Calculated properties

formula  symmetry  system  functional  result
TiCr2In  P4mm  -  DFT-r2SCAN  E_form -0.05 eV atom⁻¹
ZnGaPO  P3  -  r2SCAN+rVV10  magnetic moment per atom 0.00 μB per atom
Ga2O2(SeO3)  P1  -  r2SCAN+rVV10  V/N 12.4 Å^3/atom
NiHfSe4  P-3m1  -  r2SCAN+rVV10  ρ 7.12 g cm⁻³; energy above the convex hull of competing phases 25 meV per atom; cohesive energy 4.65 eV atom⁻¹; D(EF) 0.23 per eV per atom
Ti6Ge  C2/m  spin polarization neglected  DFT-r2SCAN  ρ 5.14 g cm⁻³; cohesive energy 4.77 eV atom⁻¹; D(EF) 1.181 per eV per atom
Rh40Be19Si21  I4/m  -  DFT-r2SCAN  E_form -0.83 eV atom⁻¹
BeSi2Sb2  F222  -  r2SCAN+rVV10  ρ 4.39 g cm⁻³; energy above the convex hull of competing phases 45 meV per atom; cohesive energy 3.78 eV atom⁻¹
K2Ba4Hf4RuOsO18  P2/m  -  DFT-r2SCAN  bulk elastic modulus 174 GPa
Li3MnNb3O7  P3m1  -  r2SCAN+U  magnetic moment per atom 0.00 μB per atom
Bi2RuO7  P1  -  r2SCAN+rVV10  E_form -1.08 eV atom⁻¹
NiPdSi  Pnma  -  DFT-r2SCAN  ρ 8.59 g cm⁻³; energy above the convex hull of competing phases 22 meV per atom; cohesive energy 5.10 eV atom⁻¹; D(EF) 0.20 per eV per atom
AlZrMoS5  Imm2  -  r2SCAN+rVV10  ρ 3.93 g cm⁻³; energy above the convex hull of competing phases 29 meV per atom; cohesive energy 5.22 eV atom⁻¹; D(EF) 0.10 per eV per atom
Sr7Sc6ZrO18  R-3  -  DFT-r2SCAN  E_form -3.45 eV atom⁻¹
CaC2As2  P-1  -  r2SCAN+rVV10  ρ 3.99 g cm⁻³; energy above the convex hull of competing phases 51 meV per atom; cohesive energy 5.23 eV atom⁻¹; D(EF) 0.11 per eV per atom
orthorhombic ZnSiN2  -  -  AFQMC on the volume (with the RPA's size correction)  bulk modulus K calculated with AFQMC 216 GPa; equilibrium volume V0 from auxiliary-field QMC 10.36 Å^3/atom; volume correction ΔV/V from AFQMC 0.8 %
Ag3Mn(NO3)F6  P1  start: HSE06  DFT (HSE06)  bandgap of the HSE06 calculation used as input to G0W0 3.11 eV
Co2B2O3Se3  P3  -  r2SCAN+rVV10  V/N 14.9 Å^3/atom
Ta2Zn4N  P3  -  DFT-r2SCAN  ρ 10.91 g cm⁻³; energy above the convex hull of competing phases 103 meV per atom; cohesive energy 4.16 eV atom⁻¹; D(EF) 0.27 per eV per atom
Tl2SnS3  Pnma  -  DD-RSH-CAM with spin-orbit coupling  computed excess of the smallest direct bandgap over the fundamental bandgap at the DD-RSH-CAM level 0.00 eV
W2Fe3Co  R-3m  -  DFT-r2SCAN  E_form 0.13 eV atom⁻¹
Ba10Ni5O17  Immm  -  DFT-r2SCAN  εp of occupied O states -2.23 eV
Ba2Sb2Te3  R-3m  -  rev-vdW-DF2  ρ 4.95 g cm⁻³; energy above the convex hull of competing phases 137 meV per atom; D(EF) 0.00 per eV per atom
AsO  P21/c  -  r2SCAN+rVV10  V/N 16.3 Å^3/atom
Y2ZnRuO6  P21/m  -  DFT-HSE06  V/N 12.2 Å^3/atom